Simulation summary

When CdGa4Bi4S (Cm) is calculated with DFT (PBEsol), the a-axis length is 7.677 Å, the lattice constant b is 4.432 Å and the cell length c is 18.02 Å.